Within DFT-r2SCAN, NiPt₂Fe in P4/mmm (remark: doubtful: the cell and its end members may not have kept one structure) is found to have an excess enthalpy over a mechanical mixture of Pm3̄m Ni₃Fe and Pm3̄m Pt₃Fe of -68.15 meV/atom.